Calculated properties

[DFT (r2SCAN)] AgMn3Pt12 in P4/mmm: Mn 3d partial density of states at the Fermi level per eV per Mn atom = 0.23, Pt 5d partial density of states at the Fermi level per eV per Pt atom = 0.82, Ag 4d partial density of states at the Fermi level per eV per Ag atom = 0.15
[DFT (r2SCAN)] CaGaMg in Pnma: Ca 3d partial density of states at the Fermi level per eV per Ca atom = 0.54, Ga 4s partial density of states at the Fermi level per eV per Ga atom = 0.025, Ga 4p partial density of states at the Fermi level per eV per Ga atom = 1.20
[DFT (r2SCAN)] ordered Ba0.0625Sr0.75Ca0.1875 in P4/mmm: Ba 5d partial density of states at the Fermi level per eV per Ba atom = 1.17, Sr 4d partial density of states at the Fermi level per eV per Sr atom = 0.66, Ca 3d partial density of states at the Fermi level per eV per Ca atom = 0.38
[DFT (r2SCAN)] W2Rh4Pt3 in C2/m: W 5d partial density of states at the Fermi level per eV per W atom = 0.82, Rh 4d partial density of states at the Fermi level per eV per Rh atom = 0.98, Pt 5d partial density of states at the Fermi level per eV per Pt atom = 0.57
[DFT (r2SCAN)] tetragonal antiperovskite AsCr3N: Cr 3d partial density of states at the Fermi level per eV per Cr atom = 0.77, As 4s partial density of states at the Fermi level per eV per As atom = 0.010, As 4p partial density of states at the Fermi level per eV per As atom = 0.14, N 2p partial density of states at the Fermi level per eV per N atom = 0.081
[DFT (r2SCAN)] PdSbSm in P63/mmc: Sm 5d partial density of states at the Fermi level per eV per Sm atom = 0.66, Pd 4d partial density of states at the Fermi level per eV per Pd atom = 0.10, Sb 5s partial density of states at the Fermi level per eV per Sb atom = 0.007, Sb 5p partial density of states at the Fermi level per eV per Sb atom = 0.063
[DFT (r2SCAN)] Sc2Pd3Au4 in C2/m: Sc 3d partial density of states at the Fermi level per eV per Sc atom = 0.74, Pd 4d partial density of states at the Fermi level per eV per Pd atom = 0.20, Au 5d partial density of states at the Fermi level per eV per Au atom = 0.079
[DFT (r2SCAN)] ScFe4Al in F-43m: Sc 3d partial density of states at the Fermi level per eV per Sc atom = 0.87, Fe 3d partial density of states at the Fermi level per eV per Fe atom = 1.08, Al 3p partial density of states at the Fermi level per eV per Al atom = 0.40
[DFT (r2SCAN)] Cu4In3Sn in Pmm2: Cu 3d partial density of states at the Fermi level per eV per Cu atom = 0.078, In 5s partial density of states at the Fermi level per eV per In atom = 0.11, In 5p partial density of states at the Fermi level per eV per In atom = 0.31, Sn 5s partial density of states at the Fermi level per eV per Sn atom = 0.081, Sn 5p partial density of states at the Fermi level per eV per Sn atom = 0.39
[DFT (r2SCAN)] TaTiZn4 in Pmmm: Ti 3d partial density of states at the Fermi level per eV per Ti atom = 1.45, Ta 5d partial density of states at the Fermi level per eV per Ta atom = 0.83, Zn 3d partial density of states at the Fermi level per eV per Zn atom = 0.019
[DFT (r2SCAN)] Al3MgZn in P21/m: Zn 3d partial density of states at the Fermi level per eV per Zn atom = 0.015, Al 3p partial density of states at the Fermi level per eV per Al atom = 0.32
[DFT (r2SCAN)] Mg3Pd2Al in Fd-3m: Pd 4d partial density of states at the Fermi level per eV per Pd atom = 0.19, Al 3p partial density of states at the Fermi level per eV per Al atom = 0.66
[DFT (r2SCAN)] B2BaC2 in P4/mbm: Ba 5d partial density of states at the Fermi level per eV per Ba atom = 0.041, B 2p partial density of states at the Fermi level per eV per B atom = 0.015, C 2p partial density of states at the Fermi level per eV per C atom = 0.069
[DFT (r2SCAN)] Ga9Ir2Mg3 in Immm: Ir 5d partial density of states at the Fermi level per eV per Ir atom = 0.38, Ga 4s partial density of states at the Fermi level per eV per Ga atom = 0.038, Ga 4p partial density of states at the Fermi level per eV per Ga atom = 0.21
[DFT (r2SCAN)] Hf2FePt9 in P4/mmm: Hf 5d partial density of states at the Fermi level per eV per Hf atom = 0.063, Fe 3d partial density of states at the Fermi level per eV per Fe atom = 0.27, Pt 5d partial density of states at the Fermi level per eV per Pt atom = 0.38
[DFT (r2SCAN)] Mo2Pd3Pt in Pmm2: Mo 4d partial density of states at the Fermi level per eV per Mo atom = 1.10, Pd 4d partial density of states at the Fermi level per eV per Pd atom = 0.32, Pt 5d partial density of states at the Fermi level per eV per Pt atom = 0.36
[r2SCAN+rVV10] MnNiTe2 in P21/c: Ni 3d partial density of states at the Fermi level per eV per Ni atom = 0.56, Mn 3d partial density of states at the Fermi level per eV per Mn atom = 0.20, Te 5s partial density of states at the Fermi level per eV per Te atom = 0.010, Te 5p partial density of states at the Fermi level per eV per Te atom = 0.39
[DFT (r2SCAN)] BaRh2 in Fd-3m: Ba 5d partial density of states at the Fermi level per eV per Ba atom = 0.15, Rh 4d partial density of states at the Fermi level per eV per Rh atom = 1.04
[DFT (r2SCAN)] Zr4Cu2S in C2/m: Zr 4d partial density of states at the Fermi level per eV per Zr atom = 1.07, Cu 3d partial density of states at the Fermi level per eV per Cu atom = 0.20, S 3p partial density of states at the Fermi level per eV per S atom = 0.074
[DFT (r2SCAN)] CoPdSi2Y in I-4m2: Y 4d partial density of states at the Fermi level per eV per Y atom = 0.56, Co 3d partial density of states at the Fermi level per eV per Co atom = 0.65, Pd 4d partial density of states at the Fermi level per eV per Pd atom = 0.18, Si 3p partial density of states at the Fermi level per eV per Si atom = 0.24
[r2SCAN+rVV10] Ba2BiGe2 in P4/mbm: Ba 5d partial density of states at the Fermi level per eV per Ba atom = 0.26, Ge 4s partial density of states at the Fermi level per eV per Ge atom = 0.023, Ge 4p partial density of states at the Fermi level per eV per Ge atom = 0.39, Bi 6s partial density of states at the Fermi level per eV per Bi atom = 0.040, Bi 6p partial density of states at the Fermi level per eV per Bi atom = 0.21
[DFT (r2SCAN)] Hf2Nb2Pd in I4/mmm: Hf 5d partial density of states at the Fermi level per eV per Hf atom = 0.70, Nb 4d partial density of states at the Fermi level per eV per Nb atom = 0.95, Pd 4d partial density of states at the Fermi level per eV per Pd atom = 0.15
[DFT (r2SCAN)] CuIn2La in I4/mmm: La 5d partial density of states at the Fermi level per eV per La atom = 0.58, La 4f partial density of states at the Fermi level per eV per La atom = 0.12, Cu 3d partial density of states at the Fermi level per eV per Cu atom = 0.078, In 5s partial density of states at the Fermi level per eV per In atom = 0.084, In 5p partial density of states at the Fermi level per eV per In atom = 0.43
[DFT (r2SCAN)] NiRhZn3 in Cmcm: Ni 3d partial density of states at the Fermi level per eV per Ni atom = 0.43, Rh 4d partial density of states at the Fermi level per eV per Rh atom = 0.42, Zn 3d partial density of states at the Fermi level per eV per Zn atom = 0.008
[r2SCAN+rVV10] AsLa8P3S4 in R-3m: La 5d partial density of states at the Fermi level per eV per La atom = 0.57, La 4f partial density of states at the Fermi level per eV per La atom = 0.097, As 4s partial density of states at the Fermi level per eV per As atom = 0.001, As 4p partial density of states at the Fermi level per eV per As atom = 0.081, P 3p partial density of states at the Fermi level per eV per P atom = 0.070, S 3p partial density of states at the Fermi level per eV per S atom = 0.055
[DFT (r2SCAN)] CaHfN4Zr2 in Imma: Ca 3d partial density of states at the Fermi level per eV per Ca atom = 0.12, Hf 5d partial density of states at the Fermi level per eV per Hf atom = 0.31, Zr 4d partial density of states at the Fermi level per eV per Zr atom = 0.47, N 2p partial density of states at the Fermi level per eV per N atom = 0.084
[DFT (r2SCAN)] Ca3Au8Si3 in C2/m: Ca 3d partial density of states at the Fermi level per eV per Ca atom = 0.33, Au 5d partial density of states at the Fermi level per eV per Au atom = 0.10, Si 3p partial density of states at the Fermi level per eV per Si atom = 0.53
[DFT (r2SCAN)] Pd4SnSr2Zn3 in P-4m2: Sr 4d partial density of states at the Fermi level per eV per Sr atom = 0.43, Pd 4d partial density of states at the Fermi level per eV per Pd atom = 0.17, Zn 3d partial density of states at the Fermi level per eV per Zn atom = 0.007, Sn 5s partial density of states at the Fermi level per eV per Sn atom = 0.051, Sn 5p partial density of states at the Fermi level per eV per Sn atom = 0.89
[r2SCAN+rVV10] Se2SnTeY4 in P2/m: Y 4d partial density of states at the Fermi level per eV per Y atom = 0.54, Sn 5s partial density of states at the Fermi level per eV per Sn atom = 0.004, Sn 5p partial density of states at the Fermi level per eV per Sn atom = 0.15, Te 5s partial density of states at the Fermi level per eV per Te atom = 0.004, Te 5p partial density of states at the Fermi level per eV per Te atom = 0.077, Se 4p partial density of states at the Fermi level per eV per Se atom = 0.056
[DFT (r2SCAN)] PdPt2Zn in P4/mmm: Pd 4d partial density of states at the Fermi level per eV per Pd atom = 0.94, Pt 5d partial density of states at the Fermi level per eV per Pt atom = 0.62, Zn 3d partial density of states at the Fermi level per eV per Zn atom = 0.013
[DFT (r2SCAN)] AuPd14Y in P4/mmm: Y 4d partial density of states at the Fermi level per eV per Y atom = 0.10, Pd 4d partial density of states at the Fermi level per eV per Pd atom = 1.38, Au 5d partial density of states at the Fermi level per eV per Au atom = 0.21
[DFT (r2SCAN)] Cu5P3Sr in Cmcm: Sr 4d partial density of states at the Fermi level per eV per Sr atom = 0.16, Cu 3d partial density of states at the Fermi level per eV per Cu atom = 0.19, P 3p partial density of states at the Fermi level per eV per P atom = 0.52